Computed values

Formula  Symmetry  Case  Functional  Electronic DOS in a window of about ±0.2 eV centered on the Fermi energy [states/eV per atom]
YHfFe2CGe2  Cm  at 5 GPa  SG4  0.500